Al$_{2}$Ni$_{2}$PtRu (P4mm), (110) surface, 7.9 Å thick
functional: DFT (r2SCAN)
work function: 4.90 eV